Computed values

## single W atom on defective monolayer h-BN (free-standing, single B vacancy), at its final position after adsorption
r2SCAN+rVV10 results
net atomic charge of W from Bader analysis: 1.48 e
site-projected moment of W (Hirshfeld scheme): 2.52 μ_B
net spin moment: 3 μ_B
r_min(W–N): 1.93 Å